Simulation summary

Within r2SCAN meta-GGA, LiErO2 [P21/c] is found to have a per-axis rms displacement of Li atoms from equilibrium at 298 K of 0.136 Å, a per-axis rms displacement of Er atoms from equilibrium at 298 K of 0.064 Å and a per-axis rms displacement of O atoms from equilibrium at 298 K of 0.081 Å.

Within r²SCAN+U, CdVO3 [Pnma] is found to have a per-axis rms displacement of Cd atoms from equilibrium at 298 K of 0.093 Å, a per-axis rms displacement of V atoms from equilibrium at 298 K of 0.075 Å and a per-axis rms displacement of O atoms from equilibrium at 298 K of 0.099 Å.

rock-salt KF was studied in r2SCAN meta-GGA, where its per-axis rms displacement of K atoms from equilibrium at 298 K equals 0.125 Å and its per-axis rms displacement of F atoms from equilibrium at 298 K equals 0.132 Å.

Within r²SCAN+U, NaSrFeF6 [P2_12_12_1] is found to have a per-axis rms displacement of Na atoms from equilibrium at 298 K of 0.123 Å, a per-axis rms displacement of Sr atoms from equilibrium at 298 K of 0.109 Å, a per-axis rms displacement of Fe atoms from equilibrium at 298 K of 0.105 Å and a per-axis rms displacement of F atoms from equilibrium at 298 K of 0.148 Å.

Within r²SCAN+rVV10, Na(H3PO4)(HSO4) [P2_1] is found to have a per-axis rms displacement of Na atoms from equilibrium at 298 K of 0.148 Å, a per-axis rms displacement of H atoms from equilibrium at 298 K of 0.179 Å, a per-axis rms displacement of P atoms from equilibrium at 298 K of 0.117 Å, a per-axis rms displacement of S atoms from equilibrium at 298 K of 0.113 Å and a per-axis rms displacement of O atoms from equilibrium at 298 K of 0.147 Å.

La3BeScS7 [P6_3] was studied in r2SCAN meta-GGA, where its per-axis rms displacement of La atoms from equilibrium at 298 K equals 0.096 Å, its per-axis rms displacement of Be atoms from equilibrium at 298 K equals 0.103 Å, its per-axis rms displacement of Sc atoms from equilibrium at 298 K equals 0.086 Å and its per-axis rms displacement of S atoms from equilibrium at 298 K equals 0.094 Å.

RbAgThSe3 [Cmcm] was studied in r²SCAN+rVV10, where its per-axis rms displacement of Rb atoms from equilibrium at 298 K equals 0.150 Å, its per-axis rms displacement of Ag atoms from equilibrium at 298 K equals 0.132 Å, its per-axis rms displacement of Th atoms from equilibrium at 298 K equals 0.093 Å and its per-axis rms displacement of Se atoms from equilibrium at 298 K equals 0.107 Å.

Co3MnSe4 [P-43m] was studied in r2SCAN meta-GGA, where its per-axis rms displacement of Co atoms from equilibrium at 298 K equals 0.109 Å, its per-axis rms displacement of Mn atoms from equilibrium at 298 K equals 0.096 Å and its per-axis rms displacement of Se atoms from equilibrium at 298 K equals 0.104 Å.

Within r2SCAN meta-GGA, Sr2Mg17 [P63/mmc] is found to have a per-axis rms displacement of Sr atoms from equilibrium at 298 K of 0.120 Å and a per-axis rms displacement of Mg atoms from equilibrium at 298 K of 0.124 Å.

Within r2SCAN meta-GGA, Ba6Ca2RuIr3O18 [Cm] is found to have a per-axis rms displacement of Ba atoms from equilibrium at 298 K of 0.103 Å, a per-axis rms displacement of Ca atoms from equilibrium at 298 K of 0.074 Å, a per-axis rms displacement of Ru atoms from equilibrium at 298 K of 0.070 Å, a per-axis rms displacement of Ir atoms from equilibrium at 298 K of 0.068 Å and a per-axis rms displacement of O atoms from equilibrium at 298 K of 0.108 Å.

Within r2SCAN meta-GGA, Na5Hf2F13 [C2/m] is found to have a per-axis rms displacement of Na atoms from equilibrium at 298 K of 0.125 Å, a per-axis rms displacement of Hf atoms from equilibrium at 298 K of 0.085 Å and a per-axis rms displacement of F atoms from equilibrium at 298 K of 0.129 Å.

Y2MgVO6 [P2_1/c] was studied in r²SCAN+U, where its per-axis rms displacement of Y atoms from equilibrium at 298 K equals 0.068 Å, its per-axis rms displacement of Mg atoms from equilibrium at 298 K equals 0.066 Å, its per-axis rms displacement of V atoms from equilibrium at 298 K equals 0.059 Å and its per-axis rms displacement of O atoms from equilibrium at 298 K equals 0.074 Å.

Gd2Pd2O5 [P4_2/m] was studied in r2SCAN meta-GGA, where its per-axis rms displacement of Gd atoms from equilibrium at 298 K equals 0.071 Å, its per-axis rms displacement of Pd atoms from equilibrium at 298 K equals 0.062 Å and its per-axis rms displacement of O atoms from equilibrium at 298 K equals 0.077 Å.

Sc2Te3 [P-31c] was studied in r²SCAN+rVV10, where its per-axis rms displacement of Sc atoms from equilibrium at 298 K equals 0.100 Å and its per-axis rms displacement of Te atoms from equilibrium at 298 K equals 0.098 Å.

Within r2SCAN meta-GGA, Ba2CaUO6 [P2_1/c] is found to have a per-axis rms displacement of Ba atoms from equilibrium at 298 K of 0.095 Å, a per-axis rms displacement of Ca atoms from equilibrium at 298 K of 0.075 Å, a per-axis rms displacement of U atoms from equilibrium at 298 K of 0.061 Å and a per-axis rms displacement of O atoms from equilibrium at 298 K of 0.114 Å.

TiCl4 [P21/c] was studied in r²SCAN+rVV10, where its per-axis rms displacement of Ti atoms from equilibrium at 298 K equals 0.173 Å and its per-axis rms displacement of Cl atoms from equilibrium at 298 K equals 0.215 Å.

Within r2SCAN meta-GGA, Rb2(H3PO4)(SeO4) [Pc] is found to have a per-axis rms displacement of Rb atoms from equilibrium at 298 K of 0.156 Å, a per-axis rms displacement of H atoms from equilibrium at 298 K of 0.186 Å, a per-axis rms displacement of P atoms from equilibrium at 298 K of 0.137 Å, a per-axis rms displacement of Se atoms from equilibrium at 298 K of 0.130 Å and a per-axis rms displacement of O atoms from equilibrium at 298 K of 0.169 Å.

TlMnF4 [C2/c] was studied in r²SCAN+U, where its per-axis rms displacement of Tl atoms from equilibrium at 298 K equals 0.165 Å, its per-axis rms displacement of Mn atoms from equilibrium at 298 K equals 0.096 Å and its per-axis rms displacement of F atoms from equilibrium at 298 K equals 0.143 Å.

Within r²SCAN+rVV10, 3R-MoSe2 [R3m] is found to have a per-axis rms displacement of Mo atoms from equilibrium at 298 K of 0.070 Å and a per-axis rms displacement of Se atoms from equilibrium at 298 K of 0.078 Å.

Within r2SCAN meta-GGA, ZnO [R3m] is found to have a per-axis rms displacement of Zn atoms from equilibrium at 298 K of 0.088 Å and a per-axis rms displacement of O atoms from equilibrium at 298 K of 0.085 Å.

Within r2SCAN meta-GGA, Hf2CP [P6_3/mmc] is found to have a per-axis rms displacement of Hf atoms from equilibrium at 298 K of 0.054 Å, a per-axis rms displacement of C atoms from equilibrium at 298 K of 0.064 Å and a per-axis rms displacement of P atoms from equilibrium at 298 K of 0.059 Å.

fcc Ni was studied in r2SCAN meta-GGA, where its per-axis rms displacement of Ni atoms from equilibrium at 298 K equals 0.066 Å.

Within r²SCAN+rVV10, β-GaS [P6_3/mmc] is found to have a per-axis rms displacement of Ga atoms from equilibrium at 298 K of 0.104 Å and a per-axis rms displacement of S atoms from equilibrium at 298 K of 0.103 Å.

Within r2SCAN meta-GGA, Cd4OS3 [Pmn2_1] is found to have a per-axis rms displacement of Cd atoms from equilibrium at 298 K of 0.131 Å, a per-axis rms displacement of O atoms from equilibrium at 298 K of 0.112 Å and a per-axis rms displacement of S atoms from equilibrium at 298 K of 0.120 Å.

Mg6PdO8 [Fm-3m] was studied in r2SCAN meta-GGA, where its per-axis rms displacement of Mg atoms from equilibrium at 298 K equals 0.067 Å, its per-axis rms displacement of Pd atoms from equilibrium at 298 K equals 0.048 Å and its per-axis rms displacement of O atoms from equilibrium at 298 K equals 0.065 Å.

Within r²SCAN+U, λ-MnO2 is found to have a per-axis rms displacement of Mn atoms from equilibrium at 298 K of 0.059 Å and a per-axis rms displacement of O atoms from equilibrium at 298 K of 0.069 Å.

Within r2SCAN meta-GGA, Ca3Ga2P4 [C2/c] is found to have a per-axis rms displacement of Ca atoms from equilibrium at 298 K of 0.109 Å, a per-axis rms displacement of Ga atoms from equilibrium at 298 K of 0.088 Å and a per-axis rms displacement of P atoms from equilibrium at 298 K of 0.090 Å.

Rb4Fe2O5 [C2/c] was studied in r²SCAN+U, where its per-axis rms displacement of Rb atoms from equilibrium at 298 K equals 0.143 Å, its per-axis rms displacement of Fe atoms from equilibrium at 298 K equals 0.105 Å and its per-axis rms displacement of O atoms from equilibrium at 298 K equals 0.141 Å.

K3U2ZrO9 [P3m1] was studied in r²SCAN+U, where its per-axis rms displacement of K atoms from equilibrium at 298 K equals 0.111 Å, its per-axis rms displacement of U atoms from equilibrium at 298 K equals 0.051 Å, its per-axis rms displacement of Zr atoms from equilibrium at 298 K equals 0.057 Å and its per-axis rms displacement of O atoms from equilibrium at 298 K equals 0.108 Å.

CeSe2Br2 [C2/m] was studied in r²SCAN+rVV10, where its per-axis rms displacement of Ce atoms from equilibrium at 298 K equals 0.128 Å, its per-axis rms displacement of Se atoms from equilibrium at 298 K equals 0.165 Å and its per-axis rms displacement of Br atoms from equilibrium at 298 K equals 0.156 Å.

BaMnSiSe4 [P21/m] was studied in r²SCAN+rVV10, where its per-axis rms displacement of Ba atoms from equilibrium at 298 K equals 0.122 Å, its per-axis rms displacement of Mn atoms from equilibrium at 298 K equals 0.133 Å, its per-axis rms displacement of Si atoms from equilibrium at 298 K equals 0.103 Å and its per-axis rms displacement of Se atoms from equilibrium at 298 K equals 0.128 Å.

Within r2SCAN meta-GGA, Sc3As2S [Immm] is found to have a per-axis rms displacement of Sc atoms from equilibrium at 298 K of 0.080 Å, a per-axis rms displacement of As atoms from equilibrium at 298 K of 0.070 Å and a per-axis rms displacement of S atoms from equilibrium at 298 K of 0.076 Å.